When Cs3RbCl4 (Cmmm) (-1% uniaxial strain along [010]) is calculated with PET-OMat-S (machine-learned potential), the strain energy is 0.372 meV/atom and the uniaxial stress (+ tensile, − compressive) is -0.329 GPa.

We ran DFT (PBEsol) on rutile HfO₂ (+3% uniaxial deformation along [110]) and found that its strain energy is 13.21 meV/atom and its uniaxial stress (+ tensile, − compressive) is 11.04 GPa.

When Ti₄MoAl₃ (Cm) (biaxial ε∥ = -2%, (100) plane) is calculated with DFT (PBEsol), the strain energy is 9.202 meV/atom and the direction-averaged in-plane stress σip (positive for tension) is -4.157 GPa.

We ran SevenNet-l3i5+D3(BJ) (machine-learned potential) on α-BeO (biaxial ε∥ = +3.6%, (0001) plane) and found that its strain energy is 25.77 meV/atom and its direction-averaged in-plane stress σip (positive for tension) is 15.70 GPa.

We ran PET-MAD-S 1.6 (machine-learned potential) on PtPdSi₂ (Pmn2₁) (-3% uniaxial deformation along [100]) and found that its strain energy is 4.988 meV/atom and its uniaxial stress (+ tensile, − compressive) is -3.498 GPa.

We ran PBEsol+D3(BJ) on HgZnS₂ (Cm) (biaxial ε∥ = +1.5%, (010) plane) and found that its strain energy is 2.796 meV/atom and its direction-averaged in-plane stress σip (positive for tension) is 1.412 GPa.

We ran DFT (PBE) on TaMo₅ (Cmmm) (+2% biaxial (001) strain at constant perpendicular cell length) (remark: doubtful) and found that its strain energy is 22.02 meV/atom.

We ran PET-OMat-S (machine-learned potential) on Li₃SrAlTe₄ (P4̄3m) (biaxial ε∥ = +1%, (001) plane) and found that its strain energy is 0.934 meV/atom and its direction-averaged in-plane stress σip (positive for tension) is 0.469 GPa.

When 2H-SnS₂ (biaxial ε∥ = -1.2%, (0001) plane) is calculated with PBE+D3(BJ), the strain energy is 3.143 meV/atom and the direction-averaged in-plane stress σip (positive for tension) is -1.849 GPa.

When NiIrCo (P3m1) (+1.5% shear strain between [0001] and [11-20]) is calculated with PET-OMat-S (machine-learned potential), the strain energy is 0.850 meV/atom and the stress in shear is 1.470 GPa.

When WMo₃S₄Se₄ (P3m1) (shear strain of +3.6% between the [112̄0] and [11̄00] directions) is calculated with GFN1-xTB (tight binding), the strain energy is 4.426 meV/atom and the stress in shear is 2.129 GPa.

When a 2D slab of SnS (uniaxial ε = +1.6% along the shortest lattice translation) is calculated with DFT (PBEsol), the strain energy is 0.956 meV/atom and the uniaxial stress (tension positive) is 0.472 N/m.

We ran SCAN on SiGe (P3m1) (+1.2% uniaxial deformation along [112̄0]) and found that its strain energy is 1.480 meV/atom and its uniaxial stress (+ tensile, − compressive) is 1.895 GPa.

When InGaN₂ (Cm) (+3% strain along the [100] axis, no transverse cell relaxation) is calculated with GFN1-xTB (tight binding), the strain energy is 5.887 meV/atom and the uniaxial stress (+ tensile, − compressive) is 4.116 GPa.

We ran MACE-MPA-0 (machine-learned potential) on westerveldite (FeAs) (biaxial ε∥ = +0.8%, (001) plane) and found that its strain energy is 1.307 meV/atom and its direction-averaged in-plane stress σip (positive for tension) is 1.919 GPa.

When Pb₂Si (Imm2) (+1.5% uniaxial deformation along [100]) is calculated with MACE-MPA-0 (machine-learned potential), the strain energy is 0.570 meV/atom and the uniaxial stress (+ tensile, − compressive) is 0.369 GPa.